Simulation summary

| Formula | Space group | Functional | Formation energy [eV/atom] |
|---|---|---|---|
| Al2CuN4P | Pc, monoclinic | DFT-r2SCAN | -1.0 |
| PaNiAg4 | P21/m | DFT-r2SCAN | 0.0 |
| AgF6NiRb | F-43m, cubic | r2SCAN+U | -2.0 |
| CaSeSr2 | P4/nmm, tetragonal | DFT-PBEsol | -1.0 |